Computed values

[ωB97M-V/SMD//B3LYP-D4 with no outer waters] aqueous species Co(NH3)3(OH)(H2O)2²⁺, octahedral, singlet: lowest Wiberg bond order from Co to ammonia = 0.36, highest Wiberg bond order from Co to ammonia = 0.48, WBI of the Co–O(hydroxide) bond = 0.49, WBI for the Co–O_water bond = 0.26